K2O4RbRe in I-4, no. 82, -0.8% (001) biaxial strain / r²SCAN / wavenumber of the lowest-lying optical phonon at the Brillouin zone centre (negative if imaginary) 76.21 cm⁻¹
Ti3Ag in P63/mmc / SevenNet-l3i5 (machine-learned potential) (remark: doubtful: it relaxed to a cell whose proportions differ from the given one's by over 8%) / highest Γ-point phonon frequency of the simulation cell 197.2 cm⁻¹ / alloy formation energy referenced to the P63/mmc phases of titanium and silver -22.58 meV atom⁻¹
BaCaO4Sn in Cmcm, no. 63, using the BaSrSnO4 cell parameters / SevenNet-0 (machine-learned potential) (remark: without LO-TO splitting) / highest-frequency Γ mode without LO–TO splitting 700 cm⁻¹
CuS2Sc in I-42d, no. 122, under +1.12% shear between [001] and [110] / r²SCAN / strain energy 0.172 meV atom⁻¹ / shear stress component 0.234 GPa
Al4Ir2Ti in R-3m, no. 166 / HSE / calculated electronic band gap 0.00 eV
YSc2In3TeS5 in Cm / r²SCAN / Te–neighbour distance averaged over the 6 closest atoms 3.228 Å / S–neighbour distance averaged over the 6 closest atoms 2.937 Å
FO3SSb in P21/m, no. 11 / GGA-PBEsol / highest Γ-point phonon frequency of the simulation cell 955.2 cm⁻¹
Al2CuRh2 in P3m1, no. 156 / LDA / calculated electronic band gap 0.00 eV
In2S4Te in C2/m, no. 12 / vdW-DF2 / electron band mass 0.37 m₀
K2SSe in P63mc, no. 186 / optPBE-vdW / electron band mass 0.56 m₀
Hf2Ru in P-3m1 / PET-MAD-S 1.6 (machine-learned potential) (remark: without LO-TO splitting) / highest-frequency Γ mode without LO–TO splitting 183 cm⁻¹
NaBaLaBr6 in P3 / WC / mean atomic volume 29.7 Å^3/atom